| compound | symmetry | case | theory | result |
|---|---|---|---|---|
| AgCuTiTe3 | C2/m | - | HSE06 | theoretical least direct gap 0.74 eV; theoretical band gap with spin-orbit coupling 0.54 eV; density 6.63 g/cm³; energy above competing phases 33 meV/atom |
| AlLa$_2$Zn$_5$ | Cmcm | - | r2SCAN+rVV10 | shear modulus 38 GPa; Young's modulus 98 GPa |
| As$_8$Ga$_{31}$NiSb$_{24}$ | Cm | - | r2SCAN+rVV10 | bulk modulus 60 GPa |
| CuAsO4 | C2/c | - | PBEsol | density 4.13 g/cm³; energy above competing phases 38 meV/atom |
| AsIn$_3$Se$_3$ | Cm | - | the study of doping limits (r2SCAN+rVV10, against HSE06's band edges) | n-type doping limit below the conduction-band bottom -0.269 eV |
| cadmium orthogermanate | Pnma | - | r2SCAN+rVV10 | shear modulus 12 GPa; Young's modulus 33 GPa |
| Cd$_3$SSe$_2$ | Cc | neutral selenium vacancy, Se-rich conditions | r2SCAN+rVV10 | defect formation energy 2.90 eV |
| Na$_6$S$_4$Zn | P6$_3$mc | - | r2SCAN+rVV10 | density 2.38 g/cm³; energy above competing phases -19 meV/atom; cohesive energy 3.14 eV/atom |